First-principles data

compound & case & theory & length of the newly formed C-H bond in the product [Å] \\
\hline
2×1 dimer-reconstructed diamond(100) surface, one H per dimer atom & etch step H(g) → H (on its neighbour C), with the surface's C-C parted (the first reaction of H• near the C-C back bond of (*C)2(*CH)CH), simulation cell with a 1.01 nm² cross-section parallel to the surface & r2SCAN+rVV10 & 1.09 \\